Simulation summary

Calculations on Co8Y3La (space group R3m) with r2SCAN yield a shortest Co–Co bond length of 2.49 Å, a shortest Y–Co bond length of 2.88 Å and a shortest La–Co bond length of 2.97 Å.

With r2SCAN, we obtain for Rh4Ti3Mg (space group R-3m) an average volume per atom of 14.7 A^3/atom.

With r2SCAN, we obtain for K2Pt(IO3)6 (space group R-3) a stiffness coefficient c15 of 5.6 GPa.

Calculations on CaTiTeO6 (space group P-31c) with r2SCAN yield a formation energy relative to the convex hull of 0.0 meV per atom, an E_coh of 5.34 eV atom⁻¹, a crystallographic density Dx of 4.48 g/cm3 and a formation enthalpy with spin-orbit coupling of -2.436 eV atom⁻¹.